Compound & Symmetry & System & Functional & Elastic strain energy [meV atom⁻¹] & Tangential stress [GPa] \\
\hline
ilmenite-type LiNbO3 & R-3 & +1.8% shear strain between [1-100] and [0001] & GGA-PBEsol & 0.240 & 0.372 \\